Simulation summary

| compound | space group | case | theory | remark | surface energy per unit area [J/m2] |
|---|---|---|---|---|---|
| Y3Cu | P4/mmm | (110) surface, 12.2 Å film | PBEsol | - | 1.06 |
| Hg₂ZnSe₃ | P3m1 | (11-20) slab, 6.3 Å thick | PET-MAD-S 1.6 (machine-learned potential) | - | 0.27 |
| YCu4Al2 | I4/mmm | (101) surface, 7.9 Å film | LDA | doubtful: it includes the strain energy of another functional's geometry | 1.71 |
| TiNb4Ge3 | I4/mcm | (101) surface, 6.7 Å film | HSE06 | doubtful: it includes the strain energy of another functional's geometry | 2.05 |
| RbLiSe | P4/nmm | (1 0 0) slab, 11.4 Å thick | PBEsol | - | 0.38 |
| RhNi₃Si₂ | Pmc2₁ | (0 1 0) slab, 13.8 Å thick | WC | doubtful: it includes the strain energy of another functional's geometry | 2.57 |
| V₂Mn₃CoSi₂ | R3m | (11-20) slab, 7.9 Å thick | r²SCAN | doubtful | 2.42 |
| MgYAuCu | F-43m | (1 1 0) slab, 7.1 Å thick | PBEsol | - | 1.12 |
| IrCo₄Ni₃ | P3m1 | (11-20) slab, 5.1 Å thick | PBEsol | - | 2.79 |
| Zr₄CuAs | P4/mcc | (1 0 1) slab, 4.1 Å thick | LDA | doubtful: it includes the strain energy of another functional's geometry | 1.92 |
| Ti₃TaW₄ | Cmm2 | (1 0 0) slab, 6.3 Å thick | HISS | doubtful: it includes the strain energy of another functional's geometry | 3.24 |
| Rb₂HOBr | P2₁/m | (1 0 0) slab, 13.1 Å thick | PET-OMat-S (machine-learned potential) | - | 0.15 |
| La₄YIn₅ | P4/mmm | (1 1 0) slab, 5.4 Å thick | PET-OMat-S (machine-learned potential) | - | 0.74 |
| gallium monoxide | P4₁2₁2 | (0 0 1) slab, 11.2 Å thick | PBEsol | - | 1.61 |
| MoNi₅ | Cmmm | (1 0 0) slab, 5.3 Å thick | SCAN+rVV10 | doubtful: it includes the strain energy of another functional's geometry | 2.99 |
| ZrCoPt₂ | I4/mmm | (1 0 0) slab, 7.8 Å thick | HSE06 | doubtful: it includes the strain energy of another functional's geometry | 2.30 |
| GaAlGe | F-43m | (110) surface, 11.0 Å film | LDA | doubtful: it includes the strain energy of another functional's geometry | 0.83 |
| CsRhSe₂ | P-3m1 | (11-20) slab, 5.8 Å thick | PBEsol | - | 0.55 |
| Hf₆CN₅ | Cmmm | (0 1 0) slab, 20.4 Å thick | PET-MAD-S 1.6 (machine-learned potential) | - | 1.36 |
| SrPdSb | P6₃/mmc | (11-20) slab, 6.7 Å thick | HSE06 | doubtful: it includes the strain energy of another functional's geometry | 0.92 |
| half-Heusler ZrPdGe | F-43m | (110) surface, 10.8 Å film | MACE-MPA-0+D3(BJ) (machine-learned potential) | - | 1.99 |
| Pd₆AlSn₂ | P-62m | (10-10) slab, 6.1 Å thick | SevenNet-0 (machine-learned potential) | - | 1.05 |
| Hf₂Zr₃C₅ | C2/m | (1 0 0) slab, 19.0 Å thick | HSE06 | doubtful: it includes the strain energy of another functional's geometry | 4.07 |
| Ta₆W₅Mo | Immm | (0 1 0) slab, 20.4 Å thick | PBEsol | - | 3.13 |
| InGaAl3Sb5 | Cm | (010) surface, 6.6 Å film | PET-OMat-S+D3(BJ) (machine-learned potential) | - | 0.69 |
| KLuO₂ | P6₃/mmc | (11-20) slab, 8.4 Å thick | r²SCAN | - | 1.24 |
| Ca₂AgIn | Fm-3m | (1 1 0) slab, 7.9 Å thick | HSE06 | doubtful: it includes the strain energy of another functional's geometry | 0.66 |
| CoCuAl₃ | R3m | (11-20) slab, 6.8 Å thick | r²SCAN | doubtful | 1.27 |
| HgSbAs | R3m | (11-20) slab, 5.8 Å thick | TM | doubtful: it includes the strain energy of another functional's geometry | 0.39 |
| LaPtPdIn | P-6m2 | (11-20) surface, 11.5 Å film | HSE03 | doubtful: it includes the strain energy of another functional's geometry | 1.08 |
| AuAg₃In | R3m | (11-20) slab, 10.4 Å thick | vdW-DF2 | doubtful: it includes the strain energy of another functional's geometry | 0.30 |
| Ta₅Rh | P4/mmm | (1 1 0) slab, 4.6 Å thick | PET-OMAD-S (machine-learned potential) | - | 2.50 |